Task: estimate the DD-PBE0 result for H interstitial in amorphous In-Zn-O (In:Zn = 1:2) (model 6 (156 atoms/cell), Fermi level at EC, reservoir ½H2) (remark: a learned potential made the glass; not checked against measurements).
Answer: formation energy at the most stable site (charge +1) -0.88 eV and formation energy at the most stable site (charge -1, counting only the hydride at -1) 0.40 eV

Q: What does rev-vdW-DF2 give for BC adsorbed on the Si-terminated C54 TiSi2(111) surface (remark: this method missed its lab check)?
A: The formation energy (against BH3(g), CH4(g) and H2(g)) is 0.37 eV.

Task: estimate the hybrid DFT (HSE06) result for Cu on Al's site in alpha-Al2O3 (R-3c) (neutral, 2 unpaired electrons).
Answer: on-site force constant of Cu (softest direction) 21.7 eV/Å², on-site force constant of Cu (intermediate direction) 24.5 eV/Å² and on-site force constant of Cu (stiffest direction) 24.5 eV/Å²

Q: What does DFT (r2SCAN) give for an O atom (bonded to 2 Ga and 1 Zn at 1.85 to 1.99 Å) in amorphous Ga-Zn oxide (Ga:Zn = 2:1) (defect-free, quenched sample 2) (remark: such values missed their lab check; a learned potential made the glass)?
A: The quadrupole coupling C_Q of ¹⁷O is 5.41 MHz and the field-gradient asymmetry η is 0.43.

Q: What does rev-vdW-DF2 give for RuCl2(CO)3 adsorbed on Ru(0001) already carrying 9.8 H adatoms per square nanometre (surface cell area 1.02 nm²)?
A: The net Bader charge on the adsorbate is -0.81 e, the work function change on adsorption is 0.20 eV and the highest harmonic wavenumber of the adsorbate is 2026 cm-1.

Q: What does r²SCAN with semicore states give for an O atom (bonded to 2 Ga and 1 Zn at 1.82 to 2.05 Å) in amorphous In-Ga-Zn-O (In:Ga:Zn = 5:1:3) (pristine, quenched model 2) (remark: such values missed their lab check; a learned potential made the glass)?
A: The quadrupole coupling C_Q of ¹⁷O is 5.74 MHz.

Task: estimate the hybrid DFT (HSE06) result for a Si dangling bond (Si₂Ge back-bonds) near the interface of HfO2/SiO2 with Si0.75Ge0.25(001) strained to the Si lattice (0.4 Å into the Si0.75Ge0.25 from interface 1, the upper (001) face of Si0.75Ge0.25 against SiO2, total charge 0, reaction: Si-H → bare Si + H in a nearby bond) (remark: one path at one site in one model; this method missed its lab check).
Answer: forward barrier 2.54 eV

Task: estimate the ωB97M-V//r²SCAN+rVV10 result for the reaction O-H* + IMe → O* and (IMe·H)* (IMe = 1,3-dimethylimidazol-2-ylidene) on methylated amorphous SiO2 (a model of SiOCH), with 2.8 Si-CH3 and 1.4 OH per nm² (1.45 nm² cell) (remark: not checked against measurements; one patch of a glass that a learned potential made; the slab may have a lower form).
Answer: reaction energy (from the separated reactants to the adsorbed products) -1.32 eV

Task: estimate the r²SCAN + Landauer transport result for the bcc W Σ3 (111)[1-10] symmetric tilt GB with O at the boundary (interstitial site, solute coverage 1.44 atoms/nm²) (remark: this method missed its lab check on pure metals' clean boundaries; may not be converged).
Answer: specific resistance added to the clean boundary's -0.12 fΩ m², specific resistance 1.35 fΩ m², mean electron reflection probability 53.3 % and Landauer conductance per area 0.3956 ×10¹⁵ S/m²

Q: What does r²SCAN+rVV10 give for pristine m-ZrO2(-111) after substitution of S for 6.8 O/nm² (1.33 nm² surface cell)?
A: The highest occupied level of the slab's upper half (relative to vacuum) is -6.95 eV and the lowest unoccupied level of the slab's upper half (relative to vacuum) is -4.54 eV.

Task: estimate the DFT (r2SCAN) result for interstitial Cu in amorphous W2N (largest-void insertion with ionic relaxation, mean of the per-site values) (remark: a learned potential made the glass).
Answer: Bader charge of Cu (at rest) 0.17 e, Bader volume of Cu (at rest) 11.4 Å³, magnetic moment of Cu (at rest) 0.0 μB and distance from Cu to its nearest atom (at rest) 2.03 Å

Task: estimate the DFT-PBEsol result for the asymmetric 35.4° grain boundary (1 -4 1)/(-11 -4 5) (Σ27) in L12 Al3Sc (remark: not checked against measurements).
Answer: grain boundary energy 1.16 J/m²

Q: What does optB88-vdW//rev-vdW-DF2 give for the surface reaction Ti(C2H5)Br3(ads) + H(ads) → TiBr3(ads) + C2H6(ads) on γ-TiAl(110), Al-terminated (remark: the same calculation in rev-vdW-DF2 missed its lab check; a much lower path may exist)?
A: The activation barrier from the separately adsorbed reactants is 1.32 eV.

Task: estimate the HSE06 on r²SCAN geometries result for an O atom (bonded to 2 Ga and 1 Zn; 2.55 Å from the defect) at interstitial H (charge -1; as a hydroxyl; nearest metals Zn at 2.5 Å, Zn at 2.5 Å, Zn at 2.5 Å, Ga at 3.2 Å and Ga at 3.2 Å) in amorphous In-Ga-Zn-O (In:Ga:Zn = 1:2:1) (remark: such values missed their lab check; a learned potential made the glass; metals trap two of the electrons, and in HSE06 such forms are almost never as stable as charge +1; includes a lasting rearrangement of the glass).
Answer: quadrupole coupling C_Q of ¹⁷O 5.14 MHz

Q: What does PBEsol ΔSCF on r²SCAN+rVV10 geometries give for a C atom (bonded to 3 H and N; one of 8 alike) of intact adsorbed Sn(NMe2)4 on amorphous HfO2 with 6.7 OH per nm² (coverage 0.84 per nm²) (remark: its lab check passed, but had no case like this; one small patch, and a learned potential made the glass; at best metastable, as a reacted form is lower; a bond of the surface opens)?
A: The core-level C 1s binding energy (from the vacuum level of the adsorbate-free surface, calibrated to one measured line) is 290.39 eV.

Task: estimate the DFT (r2SCAN) result for R3m InGaZnO4 with Al substituted for 4% of the Zn atoms (4.9×10²⁰ cm⁻³) (Ga/Zn layer-ordered crystal, periodic neutral dopants, pristine r2SCAN cell, no SOC) (remark: not checked against measurements).
Answer: dopant scattering potential for electrons (rms matrix element times cell volume, between states 0.50 Å⁻¹ apart and 0.80 eV from the band edge) 22 eV Å³

Q: What does a collision-limit estimate on ωB97M-V//PBE0-D3(BJ) with Lindemann falloff give for the gas-phase reaction MoOCl3 → MoCl3 + O (remark: not checked against measurements)?
A: The log10 of an upper bound on the rate constant in s⁻¹ (300 °C, in 100 Pa of N2) is -34.8.

Q: What does HSE06+D3(BJ) give for an O dangling bond (backed by one Hf) near the interface of amorphous HfO2 on monolayer WS2 (2.0 Å into the amorphous HfO2 from interface 1) (remark: one site in one model; this method missed its lab check; includes rebonding)?
A: The mass-weighted displacement ΔQ between the charge states (+1/-1) is 13.2 amu^½ Å.

Q: What does RPBE give for the Zr adatom on (110)-oriented L12 Zr3Al with a mixed Al/Zr outermost layer (unreconstructed surface, lowest-energy termination) (remark: the same calculation in r2SCAN missed its lab check on pure metals' adatoms; its lowest form is Zr on Al's site plus Al adatom; this ideal face wouldn't be stable in equilibrium)?
A: The migration barrier counted from the lowest metastable state on its path (across [001]) is 0.55 eV.

Q: What does LAK on r²SCAN geometries give for an O atom (bonded to 4 Zn; 3.64 Å from the defect) at interstitial H (charge -1; as a hydroxyl; nearest metals Zn at 2.2 Å, Zn at 2.4 Å, Zn at 2.4 Å, In at 2.6 Å and Zn at 2.7 Å) in a-In-Zn-O (cation ratio In:Zn = 1:3) (remark: such values missed their lab check; a learned potential made the glass; it may ionize in a larger cell; metals trap two of the electrons, and in HSE06 such forms are almost never as stable as charge +1; includes a lasting rearrangement of the glass)?
A: The quadrupole coupling C_Q of ¹⁷O is -1.68 MHz.

Q: What does rev-vdW-DF2 give for CH2CO(ads) → CH2(ads) + CO(ads) on Rh(111)?
A: The C-C distance in the transition state (breaking bond) is 1.78 Å, the magnitude of the transition state's imaginary frequency (rigid slab) is 421 cm-1, the net Bader charge on the adsorbate in the transition state is -0.29 e and the zero-point correction to the forward barrier is -0.10 eV.

Task: estimate the rev-vdW-DF2 result for NHN* → N2* + H* on Mo(111).
Answer: N-H distance in the transition state (breaking bond) 1.27 Å, magnitude of the transition state's imaginary frequency (rigid slab) 943 cm-1, net Bader charge on the adsorbate in the transition state -1.13 e and zero-point correction to the forward barrier -0.15 eV

Task: estimate the ωB97M-V//PBE0-D3(BJ) result for the gas-phase reaction Hf(NMe2)3(SH) → Hf(NMe2)3 + SH (remark: not checked against measurements).
Answer: bond dissociation enthalpy at 298 K 427.4 kJ/mol, Gibbs energy of reaction at 298 K and 1 bar 385 kJ/mol, Gibbs energy of reaction at 500 K and 1 bar 354 kJ/mol and Gibbs energy of reaction at 700 K and 1 bar 324 kJ/mol

Q: What does DFT (r2SCAN) give for an In atom (bonded to 5 O at 2.07 to 2.23 Å) in amorphous In-Ga oxide (In:Ga = 3:1) (defect-free, quenched sample 4) (remark: such values missed their lab check, which had only other elements; a learned potential made the glass)?
A: The quadrupole coupling C_Q of ¹¹⁵In is 133 MHz and the field-gradient asymmetry η is 0.71.